Simulation summary

Calculations on a Si atom (bonded to 2 N at 1.80 to 1.88 Å and 2 Si at 2.40 to 2.51 Å; 1.6 Å from the defect's centre; 1.5 Å into the amorphous Si4O5N2 from the interface) at an N vacancy (charge 0; spin moment 1 μB; 1.6 Å into the amorphous Si4O5N2 from the interface) in a stack of Si(001)–Si4O5N2 interface with HSE06 (remark: one small model of the interface; the carrier is trapped on other atoms nearby) yield a ground-state IAO charge of Si of 0.72 e.